DFT results

Within GW (G0W0@LDA), 2H-SiC (P63mc, No. 186) (-1.5% biaxial strain in the (0001) plane) is found to have a calculated band gap of 3.01 eV. In the lab, unstrained SiC (2H, P63mc) shows a band gap of 3.3 eV (298 K, indirect, approximate).

Within HSE, a sheet of PdSeO3 is found to have a calculated band gap of 2.98 eV.